According to DD-PBE0 on HSE06 geometries, a substitutional ruthenium impurity at the indium site (RuIn) in bixbyite In₂O₃ (space group Ia3̄) (charge +1, spin 1, on the In site with 6 O at a mean 2.18 Å, about Ci symmetry, nucleus: In with 6 O at 2.12 to 2.30 Å, 3.34 Å from the atom with the most spin, mean of 2 alike) (remark: the isotropic part lacks core polarization) has an isotropic ¹¹⁵In hyperfine coupling a of 71.7 MHz and an axial ¹¹⁵In hyperfine coupling b (A∥ = a + 2b) of 3.21 MHz.